Simulation summary

Task: estimate the DFT-HSE06 result for a complex of N substituting for O and Ga substituting for In in bixbyite In2O3 (charge +3, spin 1, on the In site with 6 O at a mean 2.19 Å, about C1 symmetry, nucleus: In with 6 O at 2.09 to 2.48 Å, 3.36 Å from the atom with the most spin) (remark: the ground state is unsure).
Answer: ¹¹⁵In nuclear quadrupole coupling constant 294 MHz, asymmetry of the EFG tensor 0.04, spin density integrated over the atom's Voronoi cell 0.006 electrons, local p-channel spin population (PAW-sphere projection) 0.002 electrons and atomic d spin population ρd (PAW sphere) 0.003 electrons

Task: estimate the DFT-r2SCAN result for an O atom (bonded to 3 Ga; 3.91 Å from the defect) at interstitial H (charge -1; as a hydroxyl; nearest metals Ga at 2.4 Å, In at 2.7 Å, Ga at 2.8 Å, Ga at 3.1 Å and Ga at 3.2 Å) in amorphous In-Ga oxide (In:Ga = 1:2) (remark: not checked against measurements; a learned potential made the glass; metals trap two of the electrons, and in HSE06 such forms are almost never as stable as charge +1; includes a lasting rearrangement of the glass; without the cell's charged background, about 0.2 eV higher per unit of positive charge; with the core hole its sign may differ).
Answer: O 1s XPS binding energy shift (initial-state approximation) referenced to the mean of all O sites in the defect-free film 0.72 eV and change in the atom's initial-state O 1s binding energy on introducing the defect 0.48 eV

Task: estimate the r²SCAN+rVV10 result for a neutral B atom on Al's site in clean AlN(11-20) surface (in-plane supercell area 1.07 nm²).
Answer: Bader atomic charge of B in layer 1 2.26 e, second-layer B Bader charge 2.21 e, net Bader charge on the B atom in the third atomic layer 2.18 e, Bader charge of B in layer 4 2.19 e and Bader atomic charge of B in the fifth atomic layer from the surface 2.18 e

Q: What does PBE0-D3(BJ)//ωB97X-D3(BJ) give for the abstraction reaction Cu(iPr-amd) + NH2 -> Cu(CH3CH(CH3)NC(CH3)NC(CH3)CH3) + NH3 (gas phase) (iPr-amd: N,N'-diisopropylacetamidinate) (remark: the same calculation in ωB97M-V missed its lab check on transition metals' reaction enthalpies)?
A: The enthalpy of reaction at 298 K is -118.4 kJ mol⁻¹.

Task: estimate the rev-vdW-DF2 result for an ordered monolayer of the sulfonic acid C6H6O3S (R-SO3H → RSO3* + ½ H2, R = phenyl) on (111) face of bare nickel (areal density 4.81 nm⁻², 2-molecule supercell) (remark: this kind of calculation missed its lab check).
Answer: film thickness from the topmost atom of the uncoated substrate to the topmost atom of the monolayer, ignoring hydrogen 7.0 Å

Task: estimate the LAK on r²SCAN geometries result for a Ga atom (bonded to 5 O; 3.69 Å from the defect) at interstitial H (charge -1; as a hydroxyl; nearest metals Ga at 2.4 Å, Ga at 2.5 Å, Zn at 2.5 Å, In at 2.7 Å and In at 2.7 Å) in amorphous phase of In-Ga-Zn-O with 3:2:1 cation stoichiometry (remark: such values missed their lab check; a learned potential made the glass; it may ionize in a larger cell; metals trap two of the electrons, and in HSE06 such forms are almost never as stable as charge +1).
Answer: C_Q(⁷¹Ga) -5.2 MHz

Task: estimate the rev-vdW-DF2 result for SiH2Cl2 on Me-amd-precovered Ni/Si-terminated NiSi(111) (1.9 Me-amd/nm²) (1.54 nm² cell, Me-amd: N,N'-dimethylacetamidinate) (remark: an adsorbed state may be short-lived; the search may have missed a lower arrangement of the layer).
Answer: maximum Cl-Si bond length within the adsorbate 2.08 Å and Si–H bond distance in the adsorbate 1.48 Å

Q: What does ωB97X-D3(BJ) give for the transition state of the gas-phase protolysis MoCp2Cl2 + HI → MoCpCl2I + CpH (singlet path, step 2 of 2)?
A: The H–C distance (bond formed in the reaction) is 1.10 Å and the H–C Mayer BO (bond made in the reaction) is 0.89.

Q: What does DD-r²SCAN give for Co substituting for Mg in MgO (net spin moment: 3 μB for charge 0, 2 μB for charge -1)?
A: The configuration coordinate displacement ΔQ for the 0/-1 transition is 1.15 amu^½ Å and the maximum ionic displacement between the 0 and -1 charge states is 0.09 Å.

Task: estimate the DFT-HSE06 result for a near-interfacial O_i defect in the SiO2-on-4H-SiC(11-20) structure (1.1 Å into the 4H-SiC from interface 2, bonded to 2 Si at charge 0, bonded to 2 Si at charge -2) (remark: one site in one model; its rebonding leaves an atom further out short of a bond; not converged with the cell's size; its depth differs with its charge; this method missed its lab check).
Answer: Franck–Condon level for -1 → -2 above the valence band top of 4H-SiC 2.77 eV, ionic relaxation energy in charge state -2 after a vertical transition from charge state -1 0.52 eV and configuration coordinate displacement ΔQ for the -1/-2 transition 1.6 amu^½ Å

Task: estimate the DFT-r2SCAN result for interstitial-type O defect near the interface of an orthorhombic HfO2(100) layer on non-crystalline SiO2 (0.1 Å into the orthorhombic HfO2 from interface 1, bonded to 4 Hf at charge +1, bonded to 3 Hf at charge -2, Fermi level at the VBM of orthorhombic HfO2, against O2 molecules) (remark: one site in one model; the defect moves or rebonds away from this site; not checked against measurements).
Answer: E_form(q = +1) 0.13 eV and E_form(q = 0) 0.95 eV

Q: What does r²SCAN+rVV10 give for the band of the symmetric C-H stretch of CH2 bonded to C and three Ru (one mode per cell) at the reacting site before the step Et* → CH2=CH2* + H* (earlier: Et is adsorbed alone) on bare Ru(0001) (1.0 nm² cell) (remark: such values missed their lab check in r2SCAN+rVV10)?
A: The harmonic vibrational frequency is 2404 1/cm and the harmonic vibrational frequency upon H-to-D isotopic substitution is 1744 1/cm.

Task: estimate the DD-r²SCAN result for a complex of the As vacancy and Be substituting for Ga in GaAs (ground-state structure at each charge state q).
Answer: lowest eigenvalue of the elastic dipole tensor in charge state 0 (positive for lattice expansion) -16.6 eV, middle principal value of the elastic dipole tensor Pij at q = 0 (positive = expands the crystal) -6.2 eV and maximum eigenvalue of the elastic dipole tensor Pij for q = 0 (positive = expansive) -3.0 eV

Task: estimate the r²SCAN+rVV10 result for one S atom on free-standing monolayer h-BN with a four-atom hole (one N and its three neighbours) whose 6 rim atoms each carry one H (remark: not checked against measurements; roughly relaxed, and needn't be a minimum or a saddle).
Answer: energy relative to the gas-phase atom at the neck of the widest pore 0.75 eV

Q: What does CCSD(T)//ωB97X-D3(BJ) give for the gas-phase conversion of TaBr5 to Ta(OOH)Br4 via protonolysis by H2O2 with release of HBr (remark: the same calculation in ωB97M-V missed its lab check on transition metals' reaction enthalpies)?
A: The enthalpy of reaction at 298 K is -27.9 kJ mol⁻¹.

Q: What does RPBE on r²SCAN+rVV10 geometries give for a shorted FeCAP made of (001)-oriented Pca21 Hf0.5Zr0.5O2 and (111)-oriented, titanium-terminated TiN electrodes (8 cation planes thick, ordered alloy, rock-salt TiN strained to fit the film, abrupt single-domain model, polarization counted from cubic fluorite, with W in place of all the outermost cations and 1 O added for each outermost cation at its top interface, polarized away from the top interface) (remark: not checked against measurements; the film became distorted at an interface; the reference film became distorted at an interface)?
A: The top-interface CBO shift from the stoichiometric-interface value is 1.17 eV.

Q: What does r²SCAN+rVV10//rev-vdW-DF2 give for the reaction Zr(N(CH3)2)3Cp(g) + 13/2 Al(CH3)3(g) → ZrAl3(s) + 7/2 Al(CH3)2Cp(g) + 3 CH3NCH2(g) + 14 H2(g) (remark: this method missed its lab check, putting depositions too far uphill)?
A: The reaction energy without zero-point or thermal corrections is 11.34 eV, the free energy of reaction, ΔGr, at 200 °C and a partial pressure of 1 bar for each gas is 2.88 eV, the free energy of reaction, ΔGr, at 300 °C and a partial pressure of 1 bar for each gas is 1.60 eV and the free energy of reaction, ΔGr, at 400 °C and a partial pressure of 1 bar for each gas is 0.29 eV.

Task: estimate the DFT-HSE06 result for a Si vacancy near the interface of a ZrO2/SiO2 stack on Si(001) (1.7 Å into the silicon beneath its SiO2-covered top (001) surface (interface 1), position bonded to 4 Si) (remark: one site in one model; a nearby site is lower; a lower state of another sort isn't counted; the defect moves or rebonds away from this site; includes a wider rearrangement of the stack; this method missed its lab check; includes rebonding).
Answer: E − Ev of Si for the vertical +1 → 0 transition 0.96 eV, ionic relaxation energy in charge state 0 after a vertical transition from charge state +1 0.58 eV and configuration coordinate displacement ΔQ for the +1/0 transition 18.3 amu^½ Å

Task: estimate the RPBE//rev-vdW-DF2 result for the reaction Al(CH3)2Cl* → Al(CH3)2* + Cl* on Al/Ni-terminated NiAl(110) precovered with 3.0 (EtCp) per nm² (1.64 nm² cell) (remark: getting through the layer probably has a higher barrier).
Answer: ETS − E(gas-phase reactant) 1.49 eV

Task: estimate the binary-encounter-Bethe (BEB) theory on G0W0 levels//ωB97X-D3(BJ) result for gaseous SiF3(dmp) (name: (3-dimethylaminopropyl)trifluorosilane) (remark: not checked against measurements).
Answer: energy of the electron-impact ionisation cross-section maximum 87 eV

Task: estimate the DD-PBE0 on HSE06 geometries result for the Mn interstitial in Ge (q = +1, S = 2, approximately C3v symmetry, experimental lattice).
Answer: total spin population on the Ge atoms 0.32 electrons and total spin population on the Mn atoms 3.68 electrons

Task: estimate the optB86b-vdW result for a P-stacked bilayer of GaSe-type AlTe on the sliding path AbbA/BccB → AbbA/CaaC (registry given bottom first, anions in caps) (remark: not checked against measurements).
Answer: in-plane lattice parameter a constrained to the monolayer value 4.080 Å, electrostatic potential step change (top − bottom, in vacuum) 50.9 mV, switchable 2D sheet polarization (half the size of the change in dipole per area normal to the plane) 0.225 pC/m, 2D elastic stiffness constant C11 of the monolayer 60.4 N/m and 2D elastic stiffness constant C12 of the monolayer 14.3 N/m

Task: estimate the DFT (LDA) result for an anatase-phase TiO2/HfO2 superlattice with (100) interfaces (2 and 2 cation planes in turn, stress-free, space group Pmna, the ideal anatase cell's axes, single domain at 0 K and fixed strain) (remark: the same calculation in r2SCAN+rVV10 missed its lab check; functionals give different space groups).
Answer: average static dielectric constant 41.9, out-of-plane static dielectric constant 23.7, static k-value in the a direction 23.7, static dielectric constant along b 81.6 and zero-frequency relative permittivity for E ∥ c 20.4

Task: estimate the r²SCAN on r²SCAN+rVV10 geometries result for a C atom (in C8H20N2OTa; bonded to N and 3 C) of the adsorbed product of the step O-Ta(NtBu)(NEt2)2* + H2O → O-Ta(NtBu)(NEt2)(OH)* + HNEt2 (earlier: Ta(NtBu)(NEt2)3 binds at O-H and loses NEt2 as HNEt2) on HfO2(-111) (monoclinic, hydroxylated, 2.3 terminal OH nm⁻² + 2.3 bridging OH nm⁻²) (surface coverage 0.76 nm⁻²) (remark: the product may have lower forms).
Answer: ground-state Bader charge of C 0.42 e, Bader charge of C with the core hole (hole charge included) -0.67 e and ΔN_Bader of the adsorbate (core-hole state minus ground state, overestimates charge transfer) 0.19